Relaxed structures from a DFT study of atomic H adsorbed on Si-terminated NiSi2(111) precovered with 5.2 CH3 per nm²

They can include metastable forms and reference structures, such as a clean host or a free molecule. Learned potentials proposed many of the starting structures, and made any amorphous part.

A slab (C6H19Ni36Si72), relaxed in rev-vdW-DF2 with the first 54 atoms held:
133
Lattice="11.5344 0 0 -5.7672 9.9891 0 0 0 27.5" pbc="T T F"
Si 0 2.22 6
Si 3.845 2.22 6
Si 7.69 2.22 6
Si -1.922 5.55 6
Si 1.922 5.55 6
Si 5.767 5.55 6
Si -3.845 8.879 6
Si 0 8.879 6
Si 3.845 8.879 6
Ni 1.922 1.11 6.785
Ni 5.767 1.11 6.785
Ni 9.612 1.11 6.785
Ni 0 4.44 6.785
Ni 3.845 4.44 6.785
Ni 7.69 4.44 6.785
Ni -1.922 7.769 6.785
Ni 1.922 7.769 6.785
Ni 5.767 7.769 6.785
Si 0 0 7.57
Si 3.845 0 7.57
Si 7.69 0 7.57
Si -1.922 3.33 7.57
Si 1.922 3.33 7.57
Si 5.767 3.33 7.57
Si -3.845 6.659 7.57
Si 0 6.659 7.57
Si 3.845 6.659 7.57
Si 1.922 1.11 9.139
Si 5.767 1.11 9.139
Si 9.612 1.11 9.139
Si 0 4.44 9.139
Si 3.845 4.44 9.139
Si 7.69 4.44 9.139
Si -1.922 7.769 9.139
Si 1.922 7.769 9.139
Si 5.767 7.769 9.139
Ni 0 0 9.924
Ni 3.845 0 9.924
Ni 7.69 0 9.924
Ni -1.922 3.33 9.924
Ni 1.922 3.33 9.924
Ni 5.767 3.33 9.924
Ni -3.845 6.659 9.924
Ni 0 6.659 9.924
Ni 3.845 6.659 9.924
Si 0 2.22 10.709
Si 3.845 2.22 10.709
Si 7.69 2.22 10.709
Si -1.922 5.55 10.709
Si 1.922 5.55 10.709
Si 5.767 5.55 10.709
Si -3.845 8.879 10.709
Si 0 8.879 10.709
Si 3.845 8.879 10.709
Si -1.895 3.316 12.291
Si 1.954 3.316 12.291
Si 5.797 3.312 12.282
Si -3.817 6.64 12.292
Si 0.029 6.643 12.287
Si 3.873 6.639 12.291
Si -5.738 9.972 12.299
Si -1.892 9.974 12.292
Si 1.948 9.972 12.291
Ni 0.031 2.208 13.047
Ni 3.883 2.207 13.032
Ni 7.716 2.204 13.031
Ni -1.895 5.532 13.038
Ni 1.955 5.531 13.038
Ni 5.797 5.523 13.032
Ni -3.811 8.86 13.047
Ni 0.029 8.864 13.038
Ni 3.871 8.859 13.047
Si 1.965 1.098 13.791
Si 5.8 1.088 13.827
Si 9.635 1.097 13.79
Si 0.032 4.427 13.822
Si 3.874 4.423 13.83
Si 7.725 4.422 13.827
Si -1.887 7.749 13.825
Si 1.95 7.748 13.823
Si 5.799 7.738 13.79
Si 0.056 2.201 15.522
Si 3.901 2.19 15.479
Si 7.741 2.19 15.477
Si -1.874 5.515 15.484
Si 1.985 5.514 15.482
Si 5.822 5.516 15.478
Si -3.779 8.841 15.523
Si 3.889 8.841 15.522
Si 0.054 8.854 15.483
Ni 1.981 1.081 16.031
Ni 9.662 1.081 16.029
Ni 5.822 7.733 16.03
Ni 5.821 1.087 16.083
Ni 0.055 4.42 16.08
Ni 3.908 4.404 16.085
Ni 7.737 4.404 16.084
Ni -1.858 7.733 16.082
Ni 1.967 7.732 16.08
Si -1.874 3.294 16.931
Si 1.981 3.296 16.935
Si 5.82 3.3 16.927
Si -3.797 6.625 16.932
Si 0.052 6.63 16.918
Si 3.904 6.627 16.934
Si -5.713 9.958 16.877
Si -1.869 9.965 16.933
Si 1.978 9.966 16.932
H -5.723 9.962 18.391
C -1.865 3.276 18.832
C 1.958 3.279 18.836
C -3.813 6.649 18.833
C 3.908 6.656 18.835
C -1.897 9.966 18.834
C 1.996 9.966 18.833
H 4.121 0.98 19.209
H 7.502 0.978 19.207
H -1.127 2.55 19.205
H 1.219 2.552 19.204
H 2.952 3.001 19.217
H 8.673 2.998 19.206
H -1.605 4.275 19.214
H 1.695 4.277 19.216
H 4.646 5.935 19.217
H 6.981 5.928 19.208
H -2.82 6.374 19.218
H 2.912 6.384 19.216
H -4.071 7.653 19.201
H 4.167 7.66 19.203
H -1.159 9.246 19.219
H 1.264 9.239 19.215
H -2.894 9.684 19.203
H 2.995 9.694 19.206

A slab (C6H19Ni36Si72), relaxed in rev-vdW-DF2 with the first 54 atoms held:
133
Lattice="11.5344 0 0 -5.7672 9.9891 0 0 0 27.5" pbc="T T F"
Si 0 2.22 6
Si 3.845 2.22 6
Si 7.69 2.22 6
Si -1.922 5.55 6
Si 1.922 5.55 6
Si 5.767 5.55 6
Si -3.845 8.879 6
Si 0 8.879 6
Si 3.845 8.879 6
Ni 1.922 1.11 6.785
Ni 5.767 1.11 6.785
Ni 9.612 1.11 6.785
Ni 0 4.44 6.785
Ni 3.845 4.44 6.785
Ni 7.69 4.44 6.785
Ni -1.922 7.769 6.785
Ni 1.922 7.769 6.785
Ni 5.767 7.769 6.785
Si 0 0 7.57
Si 3.845 0 7.57
Si 7.69 0 7.57
Si -1.922 3.33 7.57
Si 1.922 3.33 7.57
Si 5.767 3.33 7.57
Si -3.845 6.659 7.57
Si 0 6.659 7.57
Si 3.845 6.659 7.57
Si 1.922 1.11 9.139
Si 5.767 1.11 9.139
Si 9.612 1.11 9.139
Si 0 4.44 9.139
Si 3.845 4.44 9.139
Si 7.69 4.44 9.139
Si -1.922 7.769 9.139
Si 1.922 7.769 9.139
Si 5.767 7.769 9.139
Ni 0 0 9.924
Ni 3.845 0 9.924
Ni 7.69 0 9.924
Ni -1.922 3.33 9.924
Ni 1.922 3.33 9.924
Ni 5.767 3.33 9.924
Ni -3.845 6.659 9.924
Ni 0 6.659 9.924
Ni 3.845 6.659 9.924
Si 0 2.22 10.709
Si 3.845 2.22 10.709
Si 7.69 2.22 10.709
Si -1.922 5.55 10.709
Si 1.922 5.55 10.709
Si 5.767 5.55 10.709
Si -3.845 8.879 10.709
Si 0 8.879 10.709
Si 3.845 8.879 10.709
Si -1.893 3.313 12.301
Si 1.954 3.311 12.279
Si 5.794 3.311 12.292
Si -3.815 6.644 12.3
Si 0.026 6.637 12.289
Si 3.872 6.638 12.293
Si -5.733 9.977 12.291
Si -1.893 9.974 12.277
Si 1.95 9.969 12.29
Ni 0.043 2.206 13.041
Ni 3.875 2.198 13.032
Ni 7.712 2.193 13.049
Ni 1.953 5.525 13.029
Ni 5.789 5.528 13.048
Ni -3.808 8.874 13.038
Ni 0.029 8.86 13.022
Ni 3.876 8.858 13.041
Ni -1.889 5.534 13.056
Si 5.79 1.085 13.822
Si 9.654 1.095 13.781
Si 0.038 4.422 13.832
Si 3.871 4.412 13.826
Si 7.719 4.419 13.795
Si 1.948 7.744 13.787
Si -1.888 7.756 13.82
Si 5.809 7.755 13.794
Si 1.96 1.096 13.85
Si 3.902 2.19 15.445
Si 0.065 2.189 15.483
Si 7.739 2.188 15.521
Si -1.864 5.521 15.532
Si 1.973 5.526 15.471
Si 5.81 5.519 15.53
Si 0.052 8.838 15.457
Si 3.904 8.849 15.516
Si -3.79 8.858 15.48
Ni 9.673 1.084 16.018
Ni 7.737 4.409 16.039
Ni 1.976 7.741 16.024
Ni 5.825 7.744 16.037
Ni 1.992 1.087 16.129
Ni 5.811 1.063 16.079
Ni 0.064 4.407 16.093
Ni 3.884 4.403 16.086
Ni -1.867 7.751 16.077
Si -1.874 3.292 16.922
Si 1.979 3.315 16.915
Si 5.817 3.292 16.928
Si -3.794 6.634 16.915
Si 0.067 6.642 16.936
Si 3.893 6.641 16.928
Si 1.987 9.949 16.889
Si -5.72 9.96 16.923
Si -1.856 9.954 16.912
H 2.055 9.972 18.401
C 0.006 0.028 18.821
C 5.775 3.217 18.825
C 9.625 3.223 18.825
C -3.753 6.664 18.815
C 0.108 6.707 18.834
C 3.85 6.686 18.832
H 4.851 2.703 19.131
H 0.095 1.072 19.153
H 9.003 2.378 19.156
H 6.638 2.652 19.206
H -0.889 3.085 19.209
H -2.322 4.149 19.248
H 3.214 5.871 19.206
H 6.912 6.147 19.245
H -2.842 6.172 19.181
H 1.02 6.218 19.204
H 3.438 7.647 19.174
H -3.739 7.705 19.169
H 0.097 7.756 19.168
H -4.915 9.453 19.237
H 4.833 9.596 19.205
H 5.782 4.225 19.267
H -0.76 6.188 19.262
H 4.858 6.566 19.252

A slab (C6H19Ni36Si72), relaxed in rev-vdW-DF2 with the first 54 atoms held:
133
Lattice="11.5344 0 0 -5.7672 9.9891 0 0 0 27.5" pbc="T T F"
Si 0 2.22 6
Si 3.845 2.22 6
Si 7.69 2.22 6
Si -1.922 5.55 6
Si 1.922 5.55 6
Si 5.767 5.55 6
Si -3.845 8.879 6
Si 0 8.879 6
Si 3.845 8.879 6
Ni 1.922 1.11 6.785
Ni 5.767 1.11 6.785
Ni 9.612 1.11 6.785
Ni 0 4.44 6.785
Ni 3.845 4.44 6.785
Ni 7.69 4.44 6.785
Ni -1.922 7.769 6.785
Ni 1.922 7.769 6.785
Ni 5.767 7.769 6.785
Si 0 0 7.57
Si 3.845 0 7.57
Si 7.69 0 7.57
Si -1.922 3.33 7.57
Si 1.922 3.33 7.57
Si 5.767 3.33 7.57
Si -3.845 6.659 7.57
Si 0 6.659 7.57
Si 3.845 6.659 7.57
Si 1.922 1.11 9.139
Si 5.767 1.11 9.139
Si 9.612 1.11 9.139
Si 0 4.44 9.139
Si 3.845 4.44 9.139
Si 7.69 4.44 9.139
Si -1.922 7.769 9.139
Si 1.922 7.769 9.139
Si 5.767 7.769 9.139
Ni 0 0 9.924
Ni 3.845 0 9.924
Ni 7.69 0 9.924
Ni -1.922 3.33 9.924
Ni 1.922 3.33 9.924
Ni 5.767 3.33 9.924
Ni -3.845 6.659 9.924
Ni 0 6.659 9.924
Ni 3.845 6.659 9.924
Si 0 2.22 10.709
Si 3.845 2.22 10.709
Si 7.69 2.22 10.709
Si -1.922 5.55 10.709
Si 1.922 5.55 10.709
Si 5.767 5.55 10.709
Si -3.845 8.879 10.709
Si 0 8.879 10.709
Si 3.845 8.879 10.709
Si -1.89 3.312 12.282
Si 1.952 3.313 12.292
Si 5.799 3.313 12.291
Si -3.818 6.641 12.29
Si 0.03 6.641 12.29
Si 3.875 6.643 12.287
Si -5.74 9.973 12.293
Si -1.893 9.973 12.302
Si 1.956 9.974 12.292
Ni 0.028 2.204 13.034
Ni 3.876 2.205 13.047
Ni 7.731 2.205 13.029
Ni -1.892 5.525 13.03
Ni 1.95 5.53 13.036
Ni 5.8 5.53 13.036
Ni -3.819 8.86 13.048
Ni 0.038 8.86 13.049
Ni 3.877 8.863 13.042
Si 1.947 1.097 13.807
Si 5.811 1.1 13.795
Si 9.646 1.087 13.832
Si 0.035 4.422 13.823
Si 3.878 4.424 13.82
Si 7.719 4.421 13.82
Si -1.89 7.741 13.778
Si 1.96 7.748 13.821
Si 5.797 7.747 13.829
Si 0.05 2.194 15.484
Si 3.899 2.192 15.531
Si 7.75 2.191 15.476
Si -1.874 5.523 15.468
Si 1.975 5.509 15.475
Si 5.828 5.509 15.476
Si -3.795 8.851 15.53
Si 0.071 8.855 15.521
Si 3.906 8.853 15.488
Ni 5.832 1.089 16.037
Ni -1.862 7.745 16.014
Ni 1.971 1.086 16.052
Ni 9.666 1.086 16.091
Ni 0.04 4.412 16.081
Ni 3.898 4.415 16.077
Ni 7.756 4.404 16.074
Ni 1.993 7.727 16.077
Ni 5.822 7.725 16.09
Si -1.874 3.301 16.926
Si 1.966 3.301 16.935
Si 5.83 3.302 16.929
Si -3.773 6.625 16.924
Si 0.047 6.633 16.893
Si 3.902 6.623 16.914
Si -5.714 9.962 16.942
Si -1.86 9.961 16.918
Si 1.976 9.96 16.935
H 0.003 6.703 18.402
C 1.918 3.381 18.833
C 5.827 3.384 18.828
C -3.651 6.626 18.82
C -1.806 9.901 18.824
C 1.93 9.881 18.832
C 5.761 9.927 18.841
H 5.686 4.429 19.142
H -2.773 6.034 19.124
H 4.519 0.771 19.22
H -0.152 0.954 19.236
H 0.958 2.983 19.194
H 6.785 3.018 19.227
H 2.008 4.431 19.153
H -3.538 7.649 19.202
H -1.307 8.977 19.153
H 2.777 9.282 19.197
H 4.921 9.295 19.166
H 0.999 9.4 19.168
H -2.821 9.923 19.244
H 7.761 0.902 19.264
H 2.739 2.8 19.278
H 5.006 2.789 19.252
H 6.981 6.182 19.262
H -4.85 9.504 19.26

A slab (C6H19Ni36Si72), relaxed in rev-vdW-DF2 with the first 54 atoms held:
133
Lattice="11.5344 0 0 -5.7672 9.9891 0 0 0 27.5" pbc="T T F"
Si 0 2.22 6
Si 3.845 2.22 6
Si 7.69 2.22 6
Si -1.922 5.55 6
Si 1.922 5.55 6
Si 5.767 5.55 6
Si -3.845 8.879 6
Si 0 8.879 6
Si 3.845 8.879 6
Ni 1.922 1.11 6.785
Ni 5.767 1.11 6.785
Ni 9.612 1.11 6.785
Ni 0 4.44 6.785
Ni 3.845 4.44 6.785
Ni 7.69 4.44 6.785
Ni -1.922 7.769 6.785
Ni 1.922 7.769 6.785
Ni 5.767 7.769 6.785
Si 0 0 7.57
Si 3.845 0 7.57
Si 7.69 0 7.57
Si -1.922 3.33 7.57
Si 1.922 3.33 7.57
Si 5.767 3.33 7.57
Si -3.845 6.659 7.57
Si 0 6.659 7.57
Si 3.845 6.659 7.57
Si 1.922 1.11 9.139
Si 5.767 1.11 9.139
Si 9.612 1.11 9.139
Si 0 4.44 9.139
Si 3.845 4.44 9.139
Si 7.69 4.44 9.139
Si -1.922 7.769 9.139
Si 1.922 7.769 9.139
Si 5.767 7.769 9.139
Ni 0 0 9.924
Ni 3.845 0 9.924
Ni 7.69 0 9.924
Ni -1.922 3.33 9.924
Ni 1.922 3.33 9.924
Ni 5.767 3.33 9.924
Ni -3.845 6.659 9.924
Ni 0 6.659 9.924
Ni 3.845 6.659 9.924
Si 0 2.22 10.709
Si 3.845 2.22 10.709
Si 7.69 2.22 10.709
Si -1.922 5.55 10.709
Si 1.922 5.55 10.709
Si 5.767 5.55 10.709
Si -3.845 8.879 10.709
Si 0 8.879 10.709
Si 3.845 8.879 10.709
Si -1.888 3.311 12.284
Si 1.95 3.309 12.283
Si 5.798 3.307 12.285
Si -3.812 6.635 12.29
Si 0.031 6.646 12.28
Si 3.873 6.637 12.289
Si -5.735 9.972 12.296
Si -1.896 9.971 12.281
Si 1.959 9.973 12.281
Ni 3.872 2.196 13.04
Ni 7.728 2.198 13.04
Ni 1.943 5.526 13.048
Ni 5.798 5.525 13.036
Ni -3.806 8.849 13.043
Ni 0.034 8.872 13.026
Ni 3.873 8.854 13.044
Ni 0.032 2.212 13.061
Ni -1.877 5.528 13.051
Si 1.959 1.085 13.825
Si 5.801 1.094 13.82
Si 9.643 1.087 13.826
Si 3.876 4.417 13.818
Si 7.725 4.419 13.819
Si 5.801 7.74 13.826
Si -1.882 7.75 13.827
Si 1.952 7.75 13.824
Si 0.035 4.415 13.871
Si 0.055 8.891 15.435
Si 0.055 2.173 15.505
Si 3.898 2.179 15.479
Si 7.746 2.179 15.479
Si -1.869 5.51 15.464
Si 1.978 5.51 15.463
Si 5.823 5.512 15.481
Si -3.78 8.826 15.491
Si 3.89 8.825 15.491
Ni 1.977 1.053 16.078
Ni 5.822 1.097 16.081
Ni 9.667 1.052 16.078
Ni 3.899 4.403 16.072
Ni 7.744 4.403 16.074
Ni -1.836 7.715 16.088
Ni 1.947 7.716 16.086
Ni 5.822 7.73 16.08
Ni 0.054 4.4 16.177
Si 2.011 3.258 16.934
Si 5.819 3.305 16.927
Si 9.63 3.257 16.934
Si -3.79 6.622 16.937
Si 3.898 6.621 16.936
Si 0.054 6.704 16.941
Si -5.715 9.941 16.929
Si -1.861 9.951 16.939
Si 1.968 9.951 16.939
H 0.052 5.151 17.626
C 2.01 3.257 18.834
C 9.625 3.255 18.834
C -3.78 6.636 18.838
C 3.876 6.634 18.836
C -1.862 9.946 18.841
C 1.953 9.945 18.841
H 4.171 0.955 19.219
H 7.452 0.955 19.216
H -1.125 2.584 19.214
H 1.225 2.585 19.211
H 2.986 2.91 19.204
H 8.648 2.904 19.198
H -1.734 4.27 19.219
H 1.829 4.272 19.218
H 4.632 5.935 19.224
H 6.997 5.935 19.22
H -2.791 6.336 19.215
H 2.885 6.332 19.206
H -4.01 7.647 19.205
H 4.101 7.646 19.206
H -1.129 9.216 19.215
H 1.215 9.216 19.207
H -2.86 9.675 19.215
H 2.947 9.673 19.225
